{"formula": "Ba2EuReO6", "sg": "Fm-3m, cubic", "xc": "DFT (r2SCAN)", "saturation magnetisation μ_0M_s [T]": 0.61, "spin polarization P at the Fermi energy [%]": 100}
{"formula": "HfTi5Pt6", "sg": "Cmmm, orthorhombic", "xc": "DFT (r2SCAN)", "saturation magnetisation μ_0M_s [T]": 0.010, "spin polarization P at the Fermi energy [%]": 7}
{"formula": "ScZr2Rh", "sg": "P4mm, tetragonal", "xc": "DFT (r2SCAN)", "saturation magnetisation μ_0M_s [T]": 0.11, "spin polarization P at the Fermi energy [%]": 21}
{"formula": "KPuSn2F8", "sg": "P-1, triclinic", "xc": "DFT (r2SCAN)", "saturation magnetisation μ_0M_s [T]": 0.27}
{"formula": "CsOsNbO6", "sg": "Imma, orthorhombic", "xc": "DFT (r2SCAN)", "saturation magnetisation μ_0M_s [T]": 0.17, "spin polarization P at the Fermi energy [%]": 100}
{"formula": "GdFeO4", "sg": "I41/amd", "xc": "r2SCAN+U", "saturation magnetisation μ_0M_s [T]": 1.43}
{"formula": "Rb2LiCeI6", "sg": "Fm-3m", "xc": "r2SCAN+U", "saturation magnetisation μ_0M_s [T]": 0.026}
{"formula": "SrCa4La", "sg": "P4/mmm", "xc": "DFT (r2SCAN)", "saturation magnetisation μ_0M_s [T]": 0.087, "spin polarization P at the Fermi energy [%]": -17}